Computed values

PBE+D3 predicts that neutral Li at an interstitial site (Li_i) in Mg2AgCuSb2 (space group R3m) (calculated in a cell of 24 atoms) has a DOS within ~0.4 eV of E_F of 0.193 states/eV per atom.

DFT (LDA) predicts that an Ag-on-Ru substitution (AgRu) in RuNiSi4 (space group P4/mmm) (substituted fraction x = 1/4) has a DOS within ~0.4 eV of E_F of 0.282 states/eV per atom.

AM05 predicts that a neutral H interstitial in Zr4Pd2O (space group Fd-3m) (28-atom cell) has a DOS within ~0.4 eV of E_F of 0.942 states/eV per atom.

rev-vdW-DF2 predicts that TaV2B6 (space group R-3m) has a DOS within ~0.4 eV of E_F of 0.434 states/eV per atom and a highest Gamma-point phonon wavenumber of the calculated cell of 907.5 cm⁻¹.